First-principles data

- In2AlAs3 (space group I-4m2), -2% uniaxial strain along [110]: PBEsol lowest optical phonon at the zone centre (negative if imaginary) 42.12 cm⁻¹